TASK gives a Ga vacancy near the interface of pseudomorphic Al0.25Ga0.75N on GaN(0001) (1.6 Å into the GaN from interface 2, the N face, (000-1), of GaN against Al0.25Ga0.75N, at a site bonded to 4 N) (remark: one site in one model; a metastable level in HSE06; a broken-symmetry spin state; the same calculation in HSE06 missed its lab check) a (+1/0) charge transition level above the VBM of GaN of 0.04 eV.